DFT results

LAK on r2SCAN geometries run on a-InGaZnO (In:Ga:Zn = 1:2:1), O atom (bonded to 2 In, 1 Ga and 1 Zn; to 1 In, 1 Ga and 1 Zn without the defect; 3.95 Å from the defect) at an O vacancy (charge +2; the missing O was bonded to 1 In, 1 Ga and 1 Zn; nearest metals Ga at 1.9 Å, Zn at 2.1 Å, In at 3.0 Å, In at 3.1 Å and In at 3.4 Å) (remark: such values missed their lab check; a learned potential made the glass; the structure isn't a minimum in HSE06; includes a lasting rearrangement of the glass) finished: ¹⁷O quadrupole coupling C_Q (eQV_zz/h) = 3.34 MHz